{"formula": "monoclinic Al7InN8", "sg": "Cm, #8", "case": "substitutional Mg impurity at the Al site (Mg_Al), ordered-alloy cell, site 2a, N coordination number 4, mean interatomic distance to these N atoms 1.91 Å", "xc": "r²SCAN", "nearest-neighbour Mg–N distance, charge state 0 [Å]": 2.03, "Mg displacement from the ideal lattice site, charge state 0 [Å]": 0.07}
{"formula": "monoclinic Al7ScN8", "sg": "Cm, #8", "case": "substitutional Mg impurity at the Sc site (Mg_Sc), ordered alloy", "xc": "HSE06", "nearest-neighbour Mg–N distance, charge state 0 [Å]": 1.98, "Mg displacement from the ideal lattice site, charge state 0 [Å]": 0.04, "nearest-neighbour Mg–N distance, charge state -1 [Å]": 2.01, "Mg displacement from the ideal lattice site, charge state -1 [Å]": 0.03}
{"formula": "InN", "case": "Mg interstitial defect (Mg_i)", "xc": "r²SCAN", "nearest-neighbour Mg–N distance, charge state +2 [Å]": 2.10}
{"formula": "orthorhombic Si2CN4", "sg": "Aea2, #41", "case": "substitutional Mg impurity at the Si site (Mg_Si)", "xc": "DD-RSH-CAM", "nearest-neighbour Mg–N distance, charge state +4 [Å]": 1.92, "Mg displacement from the ideal lattice site, charge state +4 [Å]": 3.65, "nearest-neighbour Mg–N distance, charge state -1 [Å]": 1.93, "Mg displacement from the ideal lattice site, charge state -1 [Å]": 0.34, "nearest-neighbour Mg–N distance, charge state -2 [Å]": 1.95, "Mg displacement from the ideal lattice site, charge state -2 [Å]": 0.21}
{"formula": "monoclinic Al7GaN8", "sg": "Cm, #8", "case": "Mg interstitial defect (Mg_i), ordered alloy", "xc": "DD-RSH-CAM", "remark": "this charge state isn't settled", "nearest-neighbour Mg–N distance, charge state -1 [Å]": 1.98, "nearest-neighbour Mg–N distance, charge state -2 [Å]": 2.05}
{"formula": "hexagonal BN", "case": "Mg interstitial defect (Mg_i)", "xc": "HSE06", "remark": "this charge state isn't settled", "nearest-neighbour Mg–N distance, charge state -1 [Å]": 2.07}
{"formula": "monoclinic Al3YN4", "sg": "Cm, #8", "case": "substitutional Mg impurity at the Al site (Mg_Al), ordered-alloy cell, site 2a, N coordination number 4, mean interatomic distance to these N atoms 1.95 Å", "xc": "DD-RSH-CAM", "remark": "this charge state isn't settled", "nearest-neighbour Mg–N distance, charge state +3 [Å]": 2.02, "Mg displacement from the ideal lattice site, charge state +3 [Å]": 0.82, "nearest-neighbour Mg–N distance, charge state +2 [Å]": 2.01, "Mg displacement from the ideal lattice site, charge state +2 [Å]": 0.66}
{"formula": "β-Si3N4", "case": "substitutional Mg impurity at the Si site (Mg_Si)", "xc": "DD-RSH-CAM", "nearest-neighbour Mg–N distance, charge state 0 [Å]": 1.91, "Mg displacement from the ideal lattice site, charge state 0 [Å]": 0.12, "nearest-neighbour Mg–N distance, charge state -1 [Å]": 1.92, "Mg displacement from the ideal lattice site, charge state -1 [Å]": 0.10, "nearest-neighbour Mg–N distance, charge state -2 [Å]": 1.94, "Mg displacement from the ideal lattice site, charge state -2 [Å]": 0.07}
{"formula": "AlN", "case": "Mg interstitial defect (Mg_i)", "xc": "r²SCAN", "nearest-neighbour Mg–N distance, charge state +2 [Å]": 2.01, "nearest-neighbour Mg–N distance, charge state 0 [Å]": 1.99}
{"formula": "monoclinic Al7BN8", "sg": "Cm, #8", "case": "Mg interstitial defect (Mg_i), ordered alloy", "xc": "DD-RSH-CAM", "nearest-neighbour Mg–N distance, charge state +2 [Å]": 1.91}